monoclinic HfO$_{2}$ [P2$_{1}$/c], interstitial C, net spin 1 μB at charge -3 and 0 μB at charge -4, in a metastable form at charge -3; DD-r2SCAN + one-dimensional multiphonon theory with HSE06 coupling (remark: one charge is never the lowest (negative U); the same atoms are lower as another defect; an unsure charge correction; other routes probably dominate; the repulsion is overstated; depends on where the coupling is taken; such values missed their lab check badly, and real capture can be far faster); direct MPE electron capture cross section at 300 K (initial charge -3) 5.1e-23 cm²
gas-phase reaction BHI2 → BI2 + H; ωB97M(2)//PBE0-D3(BJ) (remark: not checked against measurements); molar enthalpy of reaction at 298 K 426.6 kJ mol⁻¹
H adatom on Mo(110) precovered with 7.1 NH per nm², 1.12 nm² cell; r2SCAN+rVV10//rev-vdW-DF2 (remark: the same calculation in rev-vdW-DF2 missed its lab check on clean surfaces; the layer has a lower arrangement that the search missed; the search may have missed a lower arrangement of the layer); E$_{f}$ [reference species: H$_{2}$(g)] -0.66 eV; change in E$_{ads}$ with respect to the pristine surface (positive = less strongly bound) 0.16 eV
Cl⁻ production by DEA to gas-phase TaCl$_{4}$(NC$_{4}$H$_{8}$) with TaCl$_{3}$(NC$_{4}$H$_{8}$) as the neutral fragment, ligand: pyrrolidino; ωB97M-V//ωB97X-D3(BJ) (remark: not checked against measurements); 0 K thermochemical threshold energy 0.25 eV
CH$_{3}$N(C)CH$_{3}$* → CH$_{3}$N(C)CH$_{2}$* + H* on W(110); RPBE//rev-vdW-DF2; activation energy from the adsorbed reactant 0.79 eV
the reaction CHCCH* → CHC* + CH* on Ni/Si-terminated NiSi(111) precovered with 10.4 Si per nm², 1.16 nm² cell; harmonic transition-state theory on rev-vdW-DF2 (remark: this method missed its lab check on clean surfaces' barriers; the surface itself rearranges); log₁₀ of the forward rate constant k$_{f}$ (s⁻¹) at 200 °C -9.6; log₁₀ of the forward rate constant k$_{f}$ (s⁻¹) at 300 °C -5.5; log₁₀ of the forward rate constant k$_{f}$ (s⁻¹) at 400 °C -2.6; log10 k$_{b}$ (s⁻¹ per site, unit coverages) at 300 °C -6.9
gaseous NiMe2, name: dimethylnickel; B2GP-PLYP-D3(BJ)//ωB97X-D3(BJ) (remark: not checked against measurements; a ground state's spin is unsure); ionization energy without geometry relaxation 8.71 eV
non-crystalline In–Ga–Zn oxide with [In]:[Ga]:[Zn] = 2:2:1, Ga atom (neighbours O at 1.85, 1.87, 1.87 and 1.88 Å; nearest metal In at 3.17 Å; 3.57 Å from the defect) at interstitial H (charge +1; as a hydroxyl; nearest metals Ga at 2.3 Å, Ga at 2.3 Å, Zn at 2.4 Å, Zn at 2.5 Å and In at 2.6 Å); r2SCAN ΔSCF (remark: not checked against measurements; a learned potential made the glass; includes a lasting rearrangement of the glass; without the cell's charged background, about 0.2 eV higher per unit of positive charge); Ga 2p core-level shift (CLS) from the mean Ga binding energy in the pristine film 0.45 eV
gas-phase reaction Al(C2H5)2Cp → Al(C2H5)(CH2)Cp + CH3; CCSD(T)//PBE0-D3(BJ) (remark: not checked against measurements); molar enthalpy of reaction at 298 K 340.0 kJ mol⁻¹
non-crystalline In-Zn oxide of metal composition In:Zn = 1:2, interstitial H (charge 0; as H on metal; nearest metals Zn at 1.8 Å, Zn at 1.8 Å, In at 3.0 Å, In at 3.1 Å and Zn at 3.2 Å); LAK on r2SCAN geometries (remark: not checked against measurements; a learned potential made the glass; the structure isn't a minimum in HSE06; this form is never the stable one in HSE06); overall ESR hyperfine broadening from In, Ga and H nuclei (standard deviation σ) 12.6 mT; rms width of the whole ESR spectrum from In, Ga and H hyperfine coupling with the dominant nucleus omitted 4.8 mT; spin participation number divided by the number of atoms in the cell (N ≈ 160) 0.072
Co [Fm$\bar{3}$m], B bound to a monovacancy, ferromagnetic, vacancies in equilibrium, under 1 bar each of B2H6 and H2, if no compound forms; RPBE (remark: not checked against measurements; beyond the dilute limit, so only a formal value); log10 of the boron solubility (atoms per host atom) at 400 °C -0.1; log10 of the boron solubility (atoms per host atom) at 800 °C 2.8
CoSi$_{2}$ [Fm$\bar{3}$m], fluorite-type structure, in uniaxial strain normal to (100), lateral lattice held; RPBE (remark: not checked against measurements; in r2SCAN an instability sets in before the peak); ideal strength with lateral strains fixed at zero (first peak in true stress) 31.6 GPa; ε$_{eng}$ at peak tensile stress 48 %
Hf$_{2}$Si [I4/mcm], Si vacancy; PBEsol + dilute-defect thermodynamics (remark: the same calculation in r2SCAN missed its lab check on diffusion in compounds); Arrhenius formation energy at 300 °C at exact stoichiometry 2.58 eV; effective defect formation energy E$_{f}$,eff from the local Arrhenius slope of concentration at 300 °C, off-stoichiometric with 0.2 at.% excess Hf 0.28 eV; effective defect formation energy E$_{f}$,eff from the local Arrhenius slope of concentration at 300 °C, off-stoichiometric with 0.2 at.% excess Si 4.30 eV
a-SiO$_{2}$ (4.1 OH/nm²), etch step (*O)3Si(OH) + HCOOH(g) → (*O)2Si(OCHO)(OH) + *OH (HCOOH breaking the Si-O back bond), at the Si that starts bonded to O at 1.59, O at 1.62, O at 1.64 and O at 1.65 Å, whose 1.62 Å bond breaks, 1.45 nm² cell; r2SCAN+rVV10 (remark: one patch of a glass that a learned potential made; one site of one small amorphous model; the saddle may be that of another motion; the surface is metastable, as it has a lower form); Si-O distance at the transition state (a bond that the reaction forms) 1.67 Å; O-H distance at the transition state (a bond that the reaction forms) 0.97 Å; scissile O–H bond length in the transition structure 2.06 Å; scissile Si–O bond length in the transition structure 2.48 Å
Si(100)-(2×1), with one H on each dimer atom, etch step Cl2(g) → Cl (on its neighbour Si) + Cl (on the site's own Si), with the surface's Si-Si (the named bond) parted (the first reaction of Cl2 near the Si-Si dimer bond of (*Si)2(*SiH)SiH), 1.18 nm² cell; transition-state theory on RPBE//r2SCAN+rVV10 (remark: r2SCAN+rVV10 missed its lab check on barriers; another bond may react more easily); log10 of the rate of passing over the activation barrier in s⁻¹ per available site, gas reactant at 1 Torr, 25 °C -6.3; log10 of the rate of passing over the activation barrier in s⁻¹ per available site, gas reactant at 1 Torr, 250 °C -2.3; log10 of the rate of passing over the activation barrier in s⁻¹ per available site, gas reactant at 1 Torr, 600 °C -0.1
the Ni adatom on Ni-terminated δ-Ni2Si(100), ideal cut, lowest-energy termination; RPBE (remark: not checked against measurements); effective formation energy, measured from the perfectly stoichiometric bulk crystal at 300 °C 0.32 eV